Task: estimate the LAK on r2SCAN geometries result for the 24 Zn atoms in InGaZnO4 (amorphous, low density, 5.24 g/cm³) (defect-free, quenched sample 3) (remark: such values missed their lab check; a learned potential made the glass).
Answer: average absolute nuclear quadrupole coupling constant C_Q of ⁶⁷Zn across all sites 30.0 MHz and mean absolute ⁶⁷Zn C_Q of the 21 ZnO4 sites 28.3 MHz

Q: What does r2SCAN give for the 36 Zn atoms in amorphous Ga-Zn mixed oxide with a molar Ga-to-Zn ratio of 1:1 (defect-free, quenched sample 2) (remark: such values missed their lab check; a learned potential made the glass)?
A: The average absolute nuclear quadrupole coupling constant C_Q of ⁶⁷Zn across all sites is 22.4 MHz, the mean absolute ⁶⁷Zn C_Q of the 30 ZnO4 sites is 22.0 MHz and the mean absolute ⁶⁷Zn C_Q of the 5 ZnO5 sites is 21.0 MHz.

Q: What does HSE06 on r2SCAN geometries give for amorphous In-Ga-Zn oxide (In:Ga:Zn = 1:1:4) (defect-free) (remark: such values missed their lab check; a learned potential made the glass)?
A: The mean size of the quadrupole coupling C_Q of ⁶⁷Zn (highest of 4 quenched samples) is 22.0 MHz, the scatter (1σ) of the mean size of the quadrupole coupling C_Q of ⁶⁷Zn (over 4 quenched samples) is 1.5 MHz, the mean size of the quadrupole coupling C_Q of ⁷¹Ga (mean over 4 quenched samples) is 15.7 MHz, the mean size of the quadrupole coupling C_Q of ⁷¹Ga (lowest of 4 quenched samples) is 14.4 MHz, the mean size of the quadrupole coupling C_Q of ⁷¹Ga (highest of 4 quenched samples) is 16.3 MHz and the scatter (1σ) of the mean size of the quadrupole coupling C_Q of ⁷¹Ga (over 4 quenched samples) is 0.9 MHz.

Task: estimate the LAK on r2SCAN geometries result for the 54 Zn atoms in amorphous In-Zn mixed oxide with a molar In-to-Zn ratio of 1:3 (defect-free, quenched sample 3) (remark: such values missed their lab check; a learned potential made the glass).
Answer: average absolute nuclear quadrupole coupling constant C_Q of ⁶⁷Zn across all sites 21.5 MHz, mean absolute ⁶⁷Zn C_Q of the 41 ZnO4 sites 21.7 MHz and mean absolute ⁶⁷Zn C_Q of the 11 ZnO5 sites 15.9 MHz

Task: estimate the r2SCAN with semicore states result for the 24 Zn atoms in amorphous In-Zn mixed oxide with a molar In-to-Zn ratio of 2:1 (defect-free, quenched sample 1) (remark: such values missed their lab check; a learned potential made the glass).
Answer: average absolute nuclear quadrupole coupling constant C_Q of ⁶⁷Zn across all sites 20.8 MHz, mean absolute ⁶⁷Zn C_Q of the 18 ZnO4 sites 22.2 MHz and mean absolute ⁶⁷Zn C_Q of the 6 ZnO5 sites 16.7 MHz

Q: What does r2SCAN give for amorphous indium gallium zinc oxide with an atomic ratio of In:Ga:Zn = 10:1:1 (defect-free) (remark: such values missed their lab check; a learned potential made the glass)?
A: The mean size of the quadrupole coupling C_Q of ⁶⁷Zn (highest of 4 quenched samples) is 26.0 MHz, the scatter (1σ) of the mean size of the quadrupole coupling C_Q of ⁶⁷Zn (over 4 quenched samples) is 4.4 MHz, the mean size of the quadrupole coupling C_Q of ⁷¹Ga (mean over 4 quenched samples) is 13.8 MHz, the mean size of the quadrupole coupling C_Q of ⁷¹Ga (lowest of 4 quenched samples) is 11.9 MHz, the mean size of the quadrupole coupling C_Q of ⁷¹Ga (highest of 4 quenched samples) is 17.0 MHz and the scatter (1σ) of the mean size of the quadrupole coupling C_Q of ⁷¹Ga (over 4 quenched samples) is 2.3 MHz.

Task: estimate the LAK on r2SCAN geometries result for the 14 Zn atoms in amorphous indium gallium zinc oxide with an atomic ratio of In:Ga:Zn = 2:2:1 (defect-free, quenched sample 5) (remark: such values missed their lab check; a learned potential made the glass).
Answer: average absolute nuclear quadrupole coupling constant C_Q of ⁶⁷Zn across all sites 17.3 MHz and mean absolute ⁶⁷Zn C_Q of the 12 ZnO4 sites 18.1 MHz

Q: What does HSE06 on r2SCAN geometries give for the 24 Zn atoms in amorphous In-Ga-Zn oxide (In:Ga:Zn = 4:2:3) (defect-free, quenched sample 2) (remark: such values missed their lab check; a learned potential made the glass)?
A: The average absolute nuclear quadrupole coupling constant C_Q of ⁶⁷Zn across all sites is 20.3 MHz, the mean absolute ⁶⁷Zn C_Q of the 18 ZnO4 sites is 22.7 MHz and the mean absolute ⁶⁷Zn C_Q of the 6 ZnO5 sites is 13.0 MHz.

Task: estimate the r2SCAN result for amorphous In-Zn mixed oxide with a molar In-to-Zn ratio of 1:1 (defect-free) (remark: such values missed their lab check; a learned potential made the glass).
Answer: mean size of the quadrupole coupling C_Q of ⁶⁷Zn (highest of 4 quenched samples) 22.6 MHz and scatter (1σ) of the mean size of the quadrupole coupling C_Q of ⁶⁷Zn (over 4 quenched samples) 1.6 MHz

Task: estimate the r2SCAN result for the 24 Zn atoms in amorphous In-Ga-Zn oxide (In:Ga:Zn = 5:1:3) (defect-free, quenched sample 4) (remark: such values missed their lab check; a learned potential made the glass).
Answer: average absolute nuclear quadrupole coupling constant C_Q of ⁶⁷Zn across all sites 21.9 MHz, mean absolute ⁶⁷Zn C_Q of the 21 ZnO4 sites 21.8 MHz and mean absolute ⁶⁷Zn C_Q of the 3 ZnO5 sites 23.0 MHz

Task: estimate the HSE06 on r2SCAN geometries result for the 24 Zn atoms in amorphous indium gallium zinc oxide with an atomic ratio of In:Ga:Zn = 3:1:2 (defect-free, quenched sample 4) (remark: such values missed their lab check; a learned potential made the glass).
Answer: average absolute nuclear quadrupole coupling constant C_Q of ⁶⁷Zn across all sites 21.3 MHz, mean absolute ⁶⁷Zn C_Q of the 18 ZnO4 sites 21.7 MHz and mean absolute ⁶⁷Zn C_Q of the 6 ZnO5 sites 20.2 MHz